First-principles data

1. PdNiTi (space group C2/m, no. 12): r²SCAN absorption of a small sphere in water (400 to 700 nm) 8.2 μm²/μm³, absorption of a small sphere in water (700 to 1350 nm) 5.3 μm²/μm³
2. Al2AuMg8 (space group Immm, no. 71): r²SCAN absorption of a small sphere in water (400 to 700 nm) 7.2 μm²/μm³, absorption of a small sphere in water (700 to 1350 nm) 2.8 μm²/μm³
3. V6CP2 (space group C2/m): r²SCAN absorption of a small sphere in water (400 to 700 nm) 13 μm²/μm³, absorption of a small sphere in water (700 to 1350 nm) 4.0 μm²/μm³
4. AlInAu2 (space group R-3m, no. 166): r²SCAN absorption of a small sphere in water (400 to 700 nm) 11 μm²/μm³, absorption of a small sphere in water (700 to 1350 nm) 2.2 μm²/μm³
5. Zn8La2Ca (space group Immm, no. 71): r²SCAN absorption of a small sphere in water (400 to 700 nm) 20 μm²/μm³, absorption of a small sphere in water (700 to 1350 nm) 4.8 μm²/μm³
6. Rh4LaBa (space group F-43m, no. 216): r²SCAN absorption of a small sphere in water (400 to 700 nm) 15 μm²/μm³, absorption of a small sphere in water (700 to 1350 nm) 4.0 μm²/μm³
7. Ga6Cu3Co (space group P3m1, no. 156): r²SCAN absorption of a small sphere in water (400 to 700 nm) 11 μm²/μm³, absorption of a small sphere in water (700 to 1350 nm) 4.6 μm²/μm³
8. La4PtTe2S (space group P2/m): r2SCAN+rVV10 absorption of a small sphere in water (400 to 700 nm) 11 μm²/μm³, absorption of a small sphere in water (700 to 1350 nm) 14 μm²/μm³
9. Al3Ru2La (space group Cmcm, no. 63): r²SCAN absorption of a small sphere in water (400 to 700 nm) 23 μm²/μm³, absorption of a small sphere in water (700 to 1350 nm) 5.9 μm²/μm³
10. AlIn2Ag4 (space group Cm, no. 8): r²SCAN absorption of a small sphere in water (400 to 700 nm) 9.5 μm²/μm³, absorption of a small sphere in water (700 to 1350 nm) 2.4 μm²/μm³
11. AgPd3Sr2 (space group R-3m, no. 166): r²SCAN absorption of a small sphere in water (400 to 700 nm) 20 μm²/μm³, absorption of a small sphere in water (700 to 1350 nm) 6.9 μm²/μm³
12. Al2GaPtBa2 (space group P4mm, no. 99): r²SCAN absorption of a small sphere in water (400 to 700 nm) 20 μm²/μm³, absorption of a small sphere in water (700 to 1350 nm) 4.7 μm²/μm³